Simulation summary

Compound & Space group & Case & Functional & Remark & Surface energy γ [J m-2] \\
\hline
Co3AuSn2 & P-3m1 & (10-10) surface, 7.5 Å film & PBEsol+SOC & doubtful: it includes the strain energy of another functional's geometry & 1.61 \\